{"formula": "La₄PdGa₃", "sg": "#25", "xc": "r²SCAN", "Fermi-level density of states [per eV per atom]": 0.68, "band-structure Sommerfeld coefficient γ_band [mJ/(mol K²)]": 12.80}
{"formula": "double perovskite Sr₂CrSbO₆", "sg": "#87", "xc": "r2SCAN with spin–orbit coupling", "m_orb(Cr) for M ∥ a [μB]": -0.029}
{"formula": "La3IrZn3", "sg": "C2/m", "xc": "r²SCAN", "principal component of the electric field gradient at the iridium site [×10²¹ V/m²]": -25.4, "EFG asymmetry (Ir)": 0.01, "magnitude of e²qQ/h at the Ir site [MHz]": 502, "maximum iridium nuclear quadrupole resonance (NQR) frequency [MHz]": 251}
{"formula": "triclinic Mg₂V₂O₇", "case": "vacant Mg site (Va_Mg), most favourable growth environment for this defect, position 2i, (x, y, z) = (0.01, 0.29, 0.08)", "xc": "r2SCAN with HSE06 band edges", "E_form at the VBM (q = +2) [eV]": 0.35, "E_form at the VBM (q = +1) [eV]": 2.08, "E_form at the VBM (q = 0) [eV]": 3.83, "E_form at the VBM (q = -2) [eV]": 7.43}
{"formula": "Zr₃GeO₈", "sg": "#121", "case": "Al replacing Ge (Al_Ge), at the defect's most favorable μ limit", "xc": "r2SCAN with HSE06 band edges", "E_form at the VBM (q = +1) [eV]": 1.15, "E_form at the VBM (q = -1) [eV]": 3.08}
{"formula": "AgAuSe₄", "sg": "#11", "xc": "r2SCAN+rVV10", "principal component of the electric field gradient at the gold site [×10²¹ V/m²]": 22.1, "EFG asymmetry (Au)": 0.10, "magnitude of e²qQ/h at the Au site [MHz]": 293, "maximum gold nuclear quadrupole resonance (NQR) frequency [MHz]": 147}
{"formula": "MnAuAl₂", "sg": "#123", "xc": "r²SCAN", "magnitude of e²qQ/h at the Au site [MHz]": 47.5, "maximum gold nuclear quadrupole resonance (NQR) frequency [MHz]": 23.8}
{"formula": "1T-PdSe2", "sg": "P-3m1", "xc": "r2SCAN+rVV10", "energy of the lowest plasmon mode [eV]": 5.53}
{"formula": "a-SbTeSe (atomic ratio Sb:Te:Se = 7:21:72)", "xc": "r2SCAN with HSE06's shift", "calculated Tauc gap [eV]": 1.213, "optical constant n at 1550 nm": 3.080}
{"formula": "LaIr₂O₆", "sg": "#162", "xc": "r2SCAN with spin–orbit coupling", "orbital moment μL of O for spins parallel to the c axis [μB]": 0.024, "O orbital moment for magnetization along [1 1̄ 0] [μB]": 0.028}
{"formula": "V₂Mo₂O₁₁", "sg": "#166", "xc": "GW (G0W0@r2SCAN)", "calculated direct band gap [eV]": 1.41, "calculated Eg (with SOC) [eV]": 1.39, "calculated min. direct gap (incl. SOC) [eV]": 1.39}
{"formula": "Sr₂IrB₁₀", "sg": "#55", "case": "193Ir Mössbauer spectroscopy", "xc": "r²SCAN", "Ir quadrupole splitting [mm/s]": -4.67, "principal component of the electric field gradient at the iridium site [×10²¹ V/m²]": -28.2, "EFG asymmetry (Ir)": 0.69}
{"formula": "NaSr₂AmTi₄O₁₂", "sg": "#111", "xc": "r²SCAN", "fully spin-polarised energy range at the top of the valence band [eV]": 1.07, "opposite-spin conduction band edge above the CBM [eV]": 0.89}
{"formula": "CoRu5Ir6", "sg": "Immm", "xc": "r²SCAN", "principal component of the electric field gradient at the cobalt site [×10²¹ V/m²]": -1.29, "magnitude of e²qQ/h at the Co site [MHz]": 13.1, "maximum cobalt nuclear quadrupole resonance (NQR) frequency [MHz]": 2.78}
{"formula": "GaAl₃N₄", "sg": "#215", "xc": "r²SCAN", "remark": "signs depend on the cell's orientation", "d14 coefficient for second-harmonic generation [pm/V]": 1.23}
{"formula": "KCu₂(SO₄)₂(OH)₂", "sg": "#12", "xc": "r²SCAN", "hole eff. mass (7° from a) [m_0]": 3.1, "b-axis hole effective mass [m_0]": 3.6, "hole effective mass at 7° from the normal to the ab plane [m_0]": 19}
{"formula": "BaSrIr", "sg": "#11", "xc": "r2SCAN+rVV10", "total magnetic moment per atom [μB/atom]": 0.00}
{"formula": "Co(OH)₂", "sg": "#12", "xc": "r2SCAN+U+rVV10", "θCW [K]": 13}
{"formula": "CrPd₅S", "sg": "#123", "xc": "r2SCAN with spin–orbit coupling", "orbital moment μL of Cr for spins parallel to the c axis [μB]": 0.031, "Cr orbital moment for magnetization along [110] [μB]": 0.028}
{"formula": "Sn2Sb2Te4S", "sg": "P-3m1", "xc": "HSE06 with spin–orbit coupling", "Sa (undoped, 300 K) [uV/K]": -17, "Sa (undoped, 600 K) [uV/K]": -1, "Sa (undoped, 900 K) [uV/K]": 7}
{"formula": "Sr4PaN4", "sg": "C2/m", "xc": "r2SCAN+rVV10 shifted to the HSE06 gap", "RI at 589 nm (vibration direction 5° from b)": 2.93, "refractive index for 589 nm light polarised at an angle of 13° to the a-axis": 3.08, "refractive index (589 nm, 43° from c)": 3.25}
{"formula": "a-GeTeSe (atomic ratio Ge:Te:Se = 7:55:38)", "xc": "r²SCAN", "static k value": 24.061}
{"formula": "Sc₂PtGe₂", "sg": "#12", "xc": "r²SCAN", "principal component of the electric field gradient at the platinum site [×10²¹ V/m²]": 16.4, "EFG asymmetry (Pt)": 0.49}
{"formula": "BaLaCuSeS2", "sg": "Cmcm", "case": "holes", "xc": "HSE06 with spin–orbit coupling", "thermoelectric power at 600 K and a carrier density of 1e+18 cm⁻³ [uV/K]": 648, "thermoelectric power at 600 K and a carrier density of 1e+19 cm⁻³ [uV/K]": 451, "thermoelectric power at 600 K and a carrier density of 1e+20 cm⁻³ [uV/K]": 264, "thermoelectric power at 600 K and a carrier density of 1e+21 cm⁻³ [uV/K]": 115}